Calculated properties

compound & symmetry & system & theory & remark & result \\
\hline
the gas-phase dissociative ionization e⁻ + Nb(NH2)3 → Nb(NH2)2 + NH2⁺ + 2 e⁻ & - & - & ωB97M-V//ωB97X-D3(BJ) & not checked against measurements & thermodynamic threshold (T = 0 K) 15.02 eV \\
gas-phase dissociative electron attachment e⁻ + InBr3(NCMe) → InBr3⁻ + MeCN & - & NCMe: acetonitrile & ωB97M-V//ωB97X-D3(BJ) & not checked against measurements & thermodynamic threshold (T = 0 K) -1.57 eV \\
gas-phase reaction BH2(NEtMe) → BH2(NHMe) + C2H4 & - & - & transition-state theory on PBE0-D3(BJ) & not checked against measurements & base-10 logarithm of the high-pressure limiting rate constant (in s⁻¹) at 200 °C -25.6; base-10 logarithm of the high-pressure limiting rate constant (in s⁻¹) at 300 °C -18.6; base-10 logarithm of the high-pressure limiting rate constant (in s⁻¹) at 400 °C -13.7 \\
diamond cubic Si & Fd-3m & Se on Si's site next to a vacancy of Si, charge +1, spin 1/2, about Cs symmetry, nucleus: Si with 4 Si at 2.35 to 2.36 Å, 5.89 Å from the atom with the most spin & r2SCAN on HSE06 geometries & the isotropic part lacks core polarization & ²⁹Si isotropic hf coupling (A$_{xx}$ + A$_{yy}$ + A$_{zz}$)/3 -12.3 MHz; axial component b of the ²⁹Si hyperfine tensor (A∥ = a + 2b) -1.82 MHz \\
tetragonal (P42/nmc) HfO2 with Er on 6.25% of the cation sites and compensating vacancies on 1.56% of the O sites & - & clamped to the polar phase's (001) plane at 0% biaxial strain, in its own lowest orientation, one quasi-random Hf30Er2O63 cell & PBEsol & not checked against measurements; the tetragonal cell is distorted, and is tetragonal only on average & short lattice constant of the pseudocubic cell 5.032 Å; intermediate pseudocubic lattice parameter 5.077 Å; longest pseudocubic lattice parameter 5.240 Å \\
VYB$_4$ & Pbam & relaxed using the r2SCAN functional, c the shortest axis and b the longest & r2SCAN with spin–orbit coupling + Boltzmann transport with a constant mean free path & the same calculation in r2SCAN missed its lab check; so anisotropic that a polycrystal's value can lie far from the mean & low-field ordinary Hall constant at 295 K for a field applied along the a direction (positive if hole-like) -27.5 ×10⁻¹⁰ m³/C; weak-field ordinary Hall coefficient at 295 K with the magnetic field along the b axis -20.7 ×10⁻¹⁰ m³/C; ordinary part of the weak-field Hall coefficient at 295 K for H//c (R$_H$ < 0 if electron-like) 19.9 ×10⁻¹⁰ m³/C; direction-averaged ordinary low-field Hall coefficient R$_H$ at 295 K (negative for electrons) -9.46 ×10⁻¹⁰ m³/C \\
a-Si$_3$N$_4$ with 4.3 NH$_2$/nm² and 4.3 NH/nm² & - & reaction N-H* + SiH4 → N-SiH3* + H2, 1.16 nm² supercell, gas pressure 10 Pa & transition-state theory on rev-vdW-DF2//r2SCAN+rVV10 & not checked against measurements; its edge-sharing tetrahedra may be unusually reactive; one patch of a glass that a learned potential made; the slab has a lower form & log10 of the rate coefficient for desorption of the gaseous product in s⁻¹ at 250 °C 12.6 \\
amorphous InGaZnO$_4$ with 6.9 OH groups/nm² & - & C atom (bonded to H and 2 C; one of 4 alike) of intact adsorbed InCp, adsorbed at a surface density of 0.86 × 10¹⁴ per cm² & r2SCAN on r2SCAN+rVV10 geometries & one small patch, and a learned potential made the glass; the surface is metastable, as it has a lower form; partly dissociated, with a bond stretched by over 18% & ground-state q$_{Bader}$(C) 0.01 e; Q$_{Bader}$ of C (final state, incl. core-hole charge) -1.24 e; Bader electrons gained by the adsorbate upon core-hole creation (overestimates the charge transfer) 0.18; initial-state ΔBE(C 1s) range across like atoms (max − min) 0.23 eV \\
I atom transfer from adsorbed SiH$_3$I to the Si-terminated CoSi$_2$(111) surface, leaving SiH$_3$* & - & - & rev-vdW-DF2 & not checked against measurements & energy change of the surface reaction, each species adsorbed on its own -1.23 eV \\
EtOH adsorbed on Ge(100)-(2×1), with one H on each dimer atom & - & coverage 0.78 × 10¹⁴ cm⁻², molecular state & r2SCAN+rVV10 & - & deformation energy of the substrate 0.01 eV; ΔE$_{def}$ of the adsorbate 0.01 eV; ΔE$_{int}$ of the deformed adsorbate and slab -0.37 eV; nonlocal dispersion contribution to the adsorption energy -0.20 eV \\
amorphous indium gallium oxide (1:2 In:Ga) with one O replaced by F & - & O site, originally CN = 4 with r(Ga–O) = 1.89, 2.10 Å and r(In–O) = 2.21, 2.24 Å & HSE06 & a learned potential made the glass; not checked against measurements; one site in one model & ΔE for filling V_O with ½F$_2$ (q = 0 → +1, E$_F$ = E$_{CBM}$, negative if favorable) -4.64 eV; ΔE for filling V_O with ½F$_2$ (q = +2 → +1, E$_F$ = E$_{CBM}$, negative if favorable) -4.31 eV \\
gas-phase dissociation GeMe(NH2)3 → Ge(NH2)3 + CH3 & - & - & CCSD(T)//ωB97X-D3(BJ) & not checked against measurements & energy required to break the bond at T = 0 K 3.40 eV \\
the gas-phase ion-pair formation e⁻ + SiHEt3 → SiHEt2⁺ + C2H5⁻ + e⁻ & - & - & B2GP-PLYP-D3(BJ)//ωB97X-D3(BJ) & not checked against measurements & thermodynamic threshold (T = 0 K) 10.47 eV \\
gas-phase dissociative ionization e⁻ + Ru(acac)(CO) → Ru(acac)⁺ + CO + 2 e⁻ & - & acac: acetylacetonato & ωB97M-V//ωB97X-D3(BJ) & not checked against measurements & thermodynamic threshold (T = 0 K) 8.79 eV \\
Au–Pb pair (neutral atoms, isolated) & - & lowest-energy electronic solution found, vs. two non-interacting atoms & scalar-relativistic LDA & not checked against measurements & E$_{int}$ at R = 0.45 Å 8349.2 eV; E$_{int}$ at R = 0.5 Å 5821.6 eV; E$_{int}$ at R = 0.6 Å 3077.5 eV; E$_{int}$ at R = 0.7 Å 1747.4 eV; E$_{int}$ at R = 0.8 Å 1032.5 eV; E$_{int}$ at R = 0.9 Å 631.2 eV \\
orthorhombic Hf0.5Zr0.5O2 between TiN(111) electrodes with 5.6 more O per nm² & - & O atom (bonded to 3 Ti at 2.05 to 2.36 Å and 1 Hf at 2.08 Å; 2.1 Å from the defect's centre; 1.3 Å outside the electrode's outer plane that the polarization points towards) at interstitial H (2.5 Å into the orthorhombic Hf0.5Zr0.5O2 from the electrode's outer plane that the polarization points towards) in a stack & PBEsol ΔSCF on r2SCAN geometries & atoms' shifts narrowly missed their lab check; one small model of the interface; the oxide has a head-to-head domain wall & ΔE$_B$(O 1s) relative to the same atom in the defect-free system -0.45 eV; O 1s ΔBE, initial-state part (with defect minus without, same atom) -0.40 eV; ΔE$_B$^final(O 1s), screening term only, vs. the same atom without the defect -0.05 eV \\
α-AlF$_3$(01-12) with an added AlF$_3$ monomer & - & ligand transfer F* + AlCl2(CH3) → Cl* + AlFCl(CH3), which hands Cl to the added Al atom (originally bonded to 5 F), in-plane supercell area: 1.92 nm2 & HSE06-D3(BJ)//r2SCAN+rVV10 & not checked against measurements & initial-state adsorption energy E$_{ads}$ (negative values indicate binding) -2.66 eV; reaction energy at infinite separation of both reactants and products 0.25 eV; energy of the adsorbed products relative to the separated reactants, before desorption -1.49 eV; desorption energy of the gaseous reaction product 1.74 eV; ΔE (separated reactants → separated products, most stable surface structure found) 0.06 eV \\
SiGe:In (F-43m, N_In = 7.3×10²⁰ cm⁻³, 3.12% of Ge sites) & - & long-range-ordered alloy, regularly spaced neutral dopants, constrained to the pristine r2SCAN cell, no SO coupling & HSE06 on r2SCAN geometries & not checked against measurements & carrier group velocity at the Fermi surface divided by that of the pristine host band, corrected for the array's zone folding 0.99; retained spectral weight (unfolded band, Fermi surface) 82 %; relative In weight in the band's Fermi-surface states 6.9 %; contribution of the replaced host atom to the band at the Fermi surface before doping 1.9 % \\
P in place of one Mo atom 1.4 Å below the Mo(100) surface & - & - & BEEF-vdW on rescaled rev-vdW-DF2 geometries & the same calculation in rev-vdW-DF2 missed its lab check on pure metals & ΔE$_{sub}$ (P from PH$_3$(g) − 3/2 H$_2$(g), Mo to Mo(s)) -0.28 eV; energy change on moving the impurity to this site from an equivalent site 4.6 Å below the surface -0.60 eV \\
methylated amorphous SiO2 (a model of SiOCH), with 2.8 Si-CH3 and 1.4 OH per nm² & - & reaction nPrCOOH → C4H7O2* + H* (by O-H scission, opening one of the surface's Si-O bonds; nPrCOOH = butanoic acid), 1.45 nm² cell & r2SCAN+rVV10 & one patch of a glass that a learned potential made; the slab may have a lower form & bond distance of the new H-O bond in the final state 0.96 Å; bond distance of the new O-Si bond in the final state 1.64 Å \\
the reaction SiH3SiH* → SiH3* + SiH* on Ru/Si-terminated CsCl-type RuSi(110) & - & - & rev-vdW-DF2 & this method missed its lab check; a bond is so stretched that an adsorbate may be little more than its pieces & intrinsic activation energy of the surface step, from the adsorbed reactant 0.66 eV \\
gas-phase ligand exchange Cu(acac)2 + BH3 → CuH(acac) + BH2OC(CH3)(CHC(CH3)(O)) & - & acac: acetylacetonate & PW6B95-D3(BJ)//ωB97X-D3(BJ) & not checked against measurements & reaction enthalpy ΔH$_r$ (298 K) -31.6 kJ mol⁻¹ \\
amorphous TiO$_2$ with 4.1 OH/nm² & - & reaction O-H* + Ti(NMe2)4 → O-Ti(NMe2)3* + HNMe2 (Ti(NMe2)4 = tetrakis(dimethylamido)titanium) at a full inhibitor layer of (dimethylamino)trimethylsilane (bound by SiMe3(NMe2) + H* → SiC3H9* + C2H7N; 3.4 per nm²), less one molecule per cell,, 1.46 nm² periodic slab model & rev-vdW-DF2//r2SCAN+rVV10 & not checked against measurements; one patch of a glass that a learned potential made & transition-state level, with the zero of energy at the separated reactants -0.78 eV; final-state energy with products adsorbed, relative to reactants at infinite separation -1.36 eV; reaction energy including product desorption, relative to the separated reactants -1.27 eV \\
TiSi2 & Fddd & free-standing 0.58 nm diameter [100] nanowire, with a the shortest axis and c the longest, 9 atoms per repeat, as Ti3Si6 & r2SCAN & - & N$_{broken}$/N$_{bulk}$ for bonds no longer than 3.06 Å in the ideal cut 40 %; undercoordinated atom fraction (as cut, before relaxation) 100 % \\